Calculated properties

hydrogenated amorphous silicon carbide (SiC:H) with 42% H (modelled as Si40C44H60), reaction Si-Si + H2O → Si-OH + H-Si of one molecule with one Si-Si bond, at one 2.31 Å bond picked as typical, with the attacked Si bonded to 1 H, 2 C and 1 Si, and the leaving Si to 2 C and 2 Si at angles of 103°, 113° and 114° to the bond / r²SCAN+rVV10 (remark: barely checked against measurements; the glass is a bond-switching model; other bonds change too; probably about 0.2 eV too low, to judge by coupled cluster on molecules) / transition state energy ETS (referenced to the free gas and pristine glass): 2.33 eV / energy barrier relative to the most stable pre-reaction complex at the bond: 2.61 eV
electron-attachment-induced fragmentation of vapor-phase ReOCl3 into ReOCl2⁻ and neutral Cl / ωB97M-V//ωB97X-D3(BJ) (remark: not checked against measurements) / thermochemical threshold at 0 K: 1.05 eV
elementary step SiClOCH(CH2N(CH3)2)(CH3)* → SiOCH(CH2N(CH3)2)(CH3)* + Cl* on NiSi(111) with mixed Ni/Si termination / RPBE//rev-vdW-DF2 / activation energy (Ea) relative to the adsorbed reactant state: 0.55 eV
V_O filled by two H in amorphous In-Zn-O, In:Zn = 1:5, EF − E_CBM = 0, vs. ½O2 and ½H2 / HSE06 (remark: a learned potential made the glass; not checked against measurements) / formation energy spread (1σ) over sites at charge +2: 0.42 eV / formation energy spread (1σ) over sites at charge 0: 0.36 eV
Hacac* → acac* + H* on the Mo(111) surface, Hacac: acetylacetone (enol), acac: acetylacetonate / r²SCAN+rVV10//rev-vdW-DF2 (remark: not checked against measurements) / reaction energy with each species adsorbed separately: -1.17 eV
NbAl3 (niobium trialuminide) (#139), O_i, ground-state configuration, O adjacent to 5 Al and 1 Nb, for H2O reacting to give dissolved O and free H2 / RPBE on rescaled r²SCAN geometries (remark: not checked against measurements) / dissolution energy neglecting zero-point vibrations: 1.29 eV / energy of solution corrected for zero-point vibrations using r2SCAN frequencies: 1.06 eV
the aqueous cleavage of the Si-F bond of Si(SiH3)3-F (a cluster model of silicon after a halogen's etch) by OH⁻, 3 further explicit waters, etchant at 1 mol/L, associative path / ωB97M-V/C-PCM//B3LYP-D4 (remark: this method missed its lab check; rough, as its top isn't a saddle) / Gibbs free energy of activation ΔG‡ at 25 °C for the greatest climb from the reactants or any previously reached minimum: 19.2 kJ/mol / common logarithm of the transition-state theory (TST) rate per bond per second in 1 molar etchant at 25 °C: 9.4
doubly H-occupied O vacancy in amorphous InGaZnO4, mean over sites, EF = Ec, versus ½O2 and ½H2 / HSE06 (remark: a learned potential made the glass; not checked against measurements) / E^f (q = +2): 2.67 eV
elementary step COH* + * → OH* + C* on Pt(111) / rev-vdW-DF2 (remark: this method missed its lab check) / activation energy (Ea) relative to the adsorbed reactant state: 2.00 eV
a-SiO2 (4.1 OH/nm²), reaction O-H* + HfCpCl3 → O-HfCl3* + CpH (HfCpCl3 = trichloro(cyclopentadienyl)hafnium) at a full inhibitor layer of acetic acid (bound by AcOH + OH* → C2H3O2* + H2O; 3.4 per nm²), less one molecule per cell,, supercell area of 1.45 nm² / HSE06-D3(BJ)//r²SCAN+rVV10 (remark: not checked against measurements; one patch of a glass that a learned potential made; the slab has a lower form) / transition-state energy relative to the separated reactants: 0.49 eV / barrier height measured from the adsorbed state: 1.45 eV / ETS(inhibited) − ETS(uninhibited), each at its best site: 0.48 eV / reaction energy to the adsorbed products, relative to the separated reactants: -0.91 eV / reaction energy to the fully separated products, referenced to the separated reactants: -0.63 eV
AlN(10-10), with one NH2 on each top Al and one H on each top N, band of the rock of CH2 bonded to C and N (mixed with the rock of CH3 bonded to C; rock of CH3 bonded to N; the higher in wavenumber of 2 such; one mode per cell) at the reacting site after the step N-H* + Hf(NEtMe)4 → N-Hf(NEtMe)3* + HNEtMe, 0.9 nm² cell / PBEsol (remark: not checked against measurements; the product may have lower forms) / per-cell infrared absorption intensity for light polarized normal to the surface: 4.2 km/mol
gaseous Y(iPr)3 / PBE0-D3(BJ) / electric dipole moment: 1.41 D / HOMO level: -5.41 eV / calculated HOMO/LUMO gap, ΔEH-L: 4.45 eV / E_ZPE: 712.9 kJ/mol / S° at T = 298 K: 544 J/(mol K) / calculated harmonic wavenumber of the strongest IR absorption band: 2981 cm⁻¹
bare Ru(0001) surface, reaction [C2H3O2]* + Ru(EtCp)2 → EtCp* + [C2H3O2]Ru(EtCp)* (Ru(EtCp)2 = bis(ethylcyclopentadienyl)ruthenium) at a full inhibitor layer of acetic acid (bound by AcOH → C2H3O2* + ½ H2; 7.6 per nm²), supercell area of 1.57 nm² / rev-vdW-DF2//r²SCAN+rVV10 (remark: not checked against measurements; from a constrained structure, not a true saddle; its electronic state is in doubt) / transition-state energy relative to the separated reactants: 8.03 eV / barrier height measured from the adsorbed state: 8.45 eV
Cu2O(100) with 5.6 bridging OH per 100 Å² (model for the native oxide on copper), reaction O-H* + Ru(PhEt)(Et-chd) → O-Ru(PhEt)(Et-chd·H)* (Ru(PhEt)(Et-chd) = (1-ethyl-1,4-cyclohexadiene)(ethylbenzene)ruthenium), supercell area of 1.43 nm² / r²SCAN+rVV10 / atoms-in-molecules (AIM) charge of the reacting O atom at the transition state: -1.10 e / atoms-in-molecules (AIM) charge of the reacting H atom at the transition state: 0.14 e / atoms-in-molecules (AIM) charge of the reacting Ru atom at the transition state: 0.80 e / atoms-in-molecules (AIM) charge of the reacting C atom at the transition state: -0.09 e
AsH3 adsorbed on bare Ge(100), with buckled dimers (p(2×2)), coverage 0.78 per nm², intact / r²SCAN+rVV10 (remark: at best metastable, as a reacted form is lower in r2SCAN+rVV10) / net Bader charge of the adsorbate: 0.19 e / ΔE_vac on adsorption: -0.60 eV
amorphous oxide with a metal composition of In:Ga:Zn = 1:4:1, O atom (bonded to 1 In, 2 Ga and 1 Zn; 3.49 Å from the defect) at interstitial H (charge +1; as a hydroxyl; nearest metals Ga at 2.5 Å, In at 2.7 Å, Ga at 2.8 Å, In at 3.1 Å and Ga at 3.2 Å) / r²SCAN (remark: not checked against measurements; a learned potential made the glass; without the cell's charged background, about 0.2 eV higher per unit of positive charge; with the core hole its sign may differ) / initial-state O 1s core-level binding energy shift relative to the O average in the defect-free film: 0.63 eV / O 1s BE shift (initial state only, same atom, defective minus pristine): 0.11 eV
the reaction C2H5* → C2H4* + H* on Al-terminated RuAl(100) / optB88-vdW//rev-vdW-DF2 (remark: the same calculation in rev-vdW-DF2 missed its lab check) / activation energy (Ea) relative to the adsorbed reactant state: 1.21 eV
unimolecular decomposition of SiHI(g) to SiI(g) and H(g) / ωB97M-V//ωB97X-D3(BJ) (remark: not checked against measurements) / dissociation energy at 0 K: 3.09 eV
GaAs (gallium(III) arsenide) (#216), substitutional As on the Ga site at the As-core 90° Shockley partial, Burgers vector 1/6⟨112⟩, line along ⟨110⟩, glide plane (111), core structure: glide set, with the double-period reconstruction, one defect per 16.0 Å of line / r²SCAN (remark: not checked against measurements) / (+2/+1) transition level above the bulk valence band maximum for the defect in bulk material: 0.22 eV / (+1/0) transition level above the bulk valence band maximum for the defect in bulk material: 0.61 eV
amorphous Ga-Zn-O with Ga:Zn = 1:1, Ga atom (neighbours O at 1.80, 1.84, 1.84 and 1.85 Å; nearest metal Zn at 2.79 Å; 3.42 Å from the defect) at an O vacancy holding one H (charge 0; as H on metal; the missing O was bonded to 1 Ga and 3 Zn; nearest metals Zn at 1.7 Å, Zn at 2.0 Å, Ga at 2.2 Å, Zn at 2.7 Å and Ga at 3.3 Å) / HSE06 on r²SCAN geometries (remark: a learned potential made the glass; this form is never the stable one in HSE06) / integrated s spin density within the atom's PAW sphere: -0.002 electrons / p-electron spin moment of the atom within its PAW sphere: -0.003 electrons / l = 2 spin population in the atom's PAW augmentation sphere: 0.000 electrons
clean distorted cubic TaN(100) surface with an adsorbed Au_4 cluster, most stable of the structures adsorbed flat / PBEsol (remark: a soft, vacancy-free slab, unlike the real crystal) / shortest intracluster Au–Au distance: 2.83 Å / d_min to surface N: 2.62 Å / Q_Bader of the cluster: -1.64 e / ms of the cluster (Hirshfeld, net): 0.0 μB / cluster adhesion energy referenced to the unrelaxed gas-phase cluster in its supported shape (positive means bound): 6.85 eV
V_O+NH near the interface of amorphous SiO2 on amorphous InGaZnO4, depth in a-InGaZnO4 = 1.3 Å, relative to interface 1 / HSE06 (remark: one site in one model; the passivant doesn't stay bonded at the defect) / total spin moment in charge state +3: 1 μB / Hirshfeld spin population of the most spin-polarized atom, N, charge state +3: 0.52 μB
hydroxylated anatase TiO2(001) surface (4.7 terminal OH/nm²), surface O atom (bonded to 2 Ti, and to Ti of the adsorbate; 1.0 Å below the adsorbate-free surface's top heavy atom) beside the adsorbed product of the step O-TiCl3* + H2O → O-TiCl2(OH)* + HCl (earlier: TiCl4 binds at O-H and loses Cl as HCl), 0.78 nm⁻² coverage / PBEsol ΔSCF on r²SCAN+rVV10 geometries (remark: its lab check passed, but had no case like this; the real surface's full reconstruction is left out; the product may have lower forms) / O 1s XPS peak position on a binding-energy scale zeroed at the adsorbate-free surface's vacuum level and calibrated with one measured line: 535.72 eV / XPS chemical shift of O 1s from the substrate component: 0.03 eV
gaseous SnF2I⁻, singlet, anion of: difluoroiodotin / ωB97X-D3(BJ) / Hirshfeld partial charge on tin: 0.20 e / Hirshfeld partial charge on each fluorine atom: -0.39 e / Hirshfeld partial charge on iodine: -0.42 e
one Co atom adsorbed on the Cu(100) slab with an applied equibiaxial tensile strain of 3% / r²SCAN+rVV10 / energy change for site exchange with a surface atom: -0.206 eV
Ti2N (dititanium nitride) (#136), vacancy-assisted Al migration, substitutional on the Ti site, paired with V_Ti / RPBE on r²SCAN geometries (remark: not checked against measurements) / Eb(solute–vacancy), with Eb > 0 for attraction: 0.27 eV
solid C16H48SSi8 (SMILES C[Si](C)(C)[Si]1([Si](C)(C)C)S[Si]([Si](C)(C)C)([Si](C)(C)C)[Si](C)(C)[Si]1(C)C), crystalline molecular solid, P2/c symmetry, primitive-cell Z = 2 / r²SCAN+rVV10//rev-vdW-DF2 (remark: the same calculation in rev-vdW-DF2 missed its lab check on differences between like compounds) / sublimation energy excluding zero-point and thermal contributions: 134.0 kJ/mol / ΔH_sub(298 K) estimated as ΔE_static − 2RT: 129.1 kJ/mol
Te-substituted 3C-SiC (F-43m) at a doping level of 1.5×10²¹ atoms/cm³ (3.12% of C lattice positions), periodic neutral impurities, r2SCAN lattice of the undoped host, spin-orbit coupling neglected / r²SCAN (remark: the same calculation in HSE06 missed its lab check; the mass is rough, as the band is strongly mixed) / electron Drude effective mass: 0.417 m_0 / unscreened plasma frequency: 3.16 eV
surface-bound SiH2SiH2 on (210)-oriented TiSi (silicon termination, axial lengths b < c < a) / rev-vdW-DF2 (remark: this method missed its lab check) / formation energy ΔEf with respect to gaseous SiH4 and H2: -1.66 eV
wurtzite-structure GaN with 33.3% of its cation sites occupied by In, (0001) layer under equibiaxial strain of +2%, one Ga32In16N48 special quasi-random cell, domain-wall-free polarity inversion through the h-BN-like layered structure / PBEsol (remark: not checked against measurements) / polarization reversal barrier: 409.1 meV per formula unit / total energy change on polarization reversal with the dopant configuration frozen: 0.2 meV per formula unit / spontaneous polarisation along c, taken as half the switched charge: 116.3 μC cm⁻²
4H-silicon carbide, Cr_Si, 4H polytype, charge 0, spin 1, on the quasi-cubic site of Si, about C3v symmetry, nucleus: C with 3 Si at 1.87 to 1.88 Å and 1 Cr at 1.94 Å, 1.94 Å from the atom with the most spin, mean of 3 alike / HSE06 / smallest-magnitude principal component of the carbon-13 HFC tensor: -20.3 MHz / A(¹³C) principal value (second largest in magnitude): -20.7 MHz / largest-magnitude principal value of the ¹³C hyperfine tensor: -25.5 MHz / part of the ¹³C hyperfine constant a_iso due to core-electron spin polarization: 5.07 MHz
regular Si-O bond near the interface of nitrided SiO2 on 4H-SiC(11-20), 0.7 Å into the amorphous SiO2 from interface 1, total charge 0, reaction: Si-O + H2 → Si-H + H-O / RPBE (remark: one path at one site in one model; not checked against measurements) / EIS − E(site⁰) − E(H2, gas): 0.56 eV / transition-state energy relative to the isolated neutral site and gas-phase H2: 2.85 eV / EFS − E(site⁰) − E(H2, gas): 2.37 eV